Calculations on amorphous Si₀.₅₃Al₀.₃₅Y₀.₁₂O₁.₇₆₅ with r2SCAN (remark: a learned potential made the glass) yield a static relative permittivity εr of 6.71. Calculations on amorphous Ta₀.₄₄Si₀.₃₇Hf₀.₁₉O₂.₂₂ with r2SCAN (remark: a learned potential made the glass) yield a static relative permittivity εr of 10.4. With r2SCAN, we obtain for amorphous In₀.₄₉Si₀.₂₅Sn₀.₁₉Ga₀.₀₇O₁.₇₂ (remark: a learned potential made the glass) a static relative permittivity εr of 12.1. Calculations on amorphous La₀.₈₁Al₀.₁₉O₁.₅ with r2SCAN (remark: a learned potential made the glass) yield a static relative permittivity εr of 22.9. With r2SCAN, we obtain for amorphous Ge₂₂Sb₉Se₂₄Te₄₅ (remark: a learned potential made the glass) a static relative permittivity εr of 21.9. Calculations on amorphous Si₀.₅₇Sr₀.₂₄Al₀.₁₉O₁.₆₆₅ with r2SCAN (remark: a learned potential made the glass) yield a static relative permittivity εr of 6.84. Calculations on amorphous Zn65Ga35 oxide with r2SCAN (remark: a learned potential made the glass) yield a static relative permittivity εr of 12.5. Calculations on amorphous In₀.₈₅Hf₀.₁₅O₁.₅₇₅ with r2SCAN (remark: a learned potential made the glass) yield a static relative permittivity εr of 16.6. Calculations on amorphous Al₀.₃Zn₀.₂₉In₀.₂₄Si₀.₁₇O₁.₄₄ with r2SCAN (remark: a learned potential made the glass) yield a static relative permittivity εr of 10.1. Calculations on amorphous Hf₀.₆₈Lu₀.₃₂O₁.₈₄ with r2SCAN (remark: a learned potential made the glass) yield a static relative permittivity εr of 17.8. With r2SCAN, we obtain for amorphous Al35Si26Mg23B16 oxynitride with 47% N (remark: a learned potential made the glass) a static relative permittivity εr of 8.14. Calculations on amorphous Si–C–N–H (27 at.% Si, 33 at.% C, 13 at.% N and 27 at.% H, 2.168 g/cm3) with r2SCAN (remark: a learned potential made the glass) yield a static relative permittivity εr of 8.06. Calculations on amorphous Ge51Nb49 oxide with r2SCAN (remark: a learned potential made the glass) yield a static relative permittivity εr of 8.96. Calculations on amorphous Ti63Hf26Al11 oxide with r2SCAN (remark: a learned potential made the glass) yield a static relative permittivity εr of 22.6. Calculations on amorphous LaZrSiOxNy (La:Zr:Si = 54:32:14, O:N = 57:43) with r2SCAN (remark: a learned potential made the glass) yield a static relative permittivity εr of 24.3. Calculations on amorphous Hf₀.₇Al₀.₃O₁.₈₅ with r2SCAN (remark: a learned potential made the glass) yield a static relative permittivity εr of 16.8.